DFT results

We ran HSE12s on FeCo4Al3 intermetallic (space group P4/mmm) and found that its total magnetic moment per atom is 1.27 μ_B/atom.
We ran HSE06 on VZn2 (space group P6/mmm) (on the lattice of VCu2) and found that its total magnetic moment per atom is 0.89 μ_B/atom.
When yttrium cobalt phosphide (YCo2P2) (space group I4/mmm) is calculated with PBEsol, the total magnetic moment per atom is 0.24 μ_B/atom.
We ran r2SCAN on CrO2 (chromium dioxide) (space group Fm-3m) (at the lattice parameters of WO2) and found that its total magnetic moment per atom is 0.67 μ_B/atom. When unstrained CrO2 (P42/mnm) is measured, the saturation moment per atom is 0.67 μB (approximate).
We ran r2SCAN+SOC on Mn3Al (space group Fm-3m) (remark: not the ground state; doubtful) and found that its total magnetic moment per atom is 2.45 μ_B/atom.
When V2Fe3Al intermetallic (space group P4/mmm) is calculated with PBEsol+SOC, the total magnetic moment per atom is 0.14 μ_B/atom.
We ran PBEsol on strontium titanium fluoride (SrTiF5) (space group C2/c) (P = 4.5 GPa) and found that its total magnetic moment per atom is 0.14 μ_B/atom.
We ran LAK on CsCl-type CoFe (-3% equibiaxial strain in (111)) and found that its total magnetic moment per atom is 2.40 μ_B/atom. When unstrained CoFe (CuZn type, Pm-3m) is measured, the saturation moment per atom is 2.35 μB (0 K, ordered state).